Relaxed structures from a DFT study of the gas-phase abstraction Nb(CH3)3Cl2 + CH3 → Nb(CH3)3Cl + CH3Cl

They can include metastable forms and fragments. Learned potentials proposed many of the starting structures.

The reactants' complex (4 C, 2 Cl, 12 H and 1 Nb atoms, doublet), relaxed in ωB97X-D3(BJ):
19
pbc="F F F"
Nb -0.312 0.45 0
C 1.559 0.738 0.998
H 1.399 1.731 1.464
H 2.406 0.811 0.302
H 1.779 0.015 1.796
C -1.505 2.214 -0.054
H -1.346 2.786 -0.979
H -2.567 1.925 0.026
H -1.252 2.839 0.818
C -1.333 -1.272 -0.754
H -2.372 -0.89 -0.816
H -1.002 -1.555 -1.763
H -1.328 -2.147 -0.09
Cl 0.623 0.907 -2.071
Cl -1.222 -0.056 2.081
C 1.577 -2.061 -0.244
H 1.2 -2.358 0.737
H 2.541 -1.556 -0.315
H 1.156 -2.521 -1.139
